1. the reaction C2H4* → CH2CH* + H* on Mo(111): harmonic transition-state theory on RPBE//rev-vdW-DF2 log10 of the forward rate constant in s⁻¹ at 200 °C 6.3, log10 of the forward rate constant in s⁻¹ at 300 °C 7.4, log10 of the forward rate constant in s⁻¹ at 400 °C 8.2, log10 of the reverse rate constant in s⁻¹ at 300 °C, per site at unit coverages 5.8, base-10 logarithm of the reactive sticking coefficient at 300 °C -2.2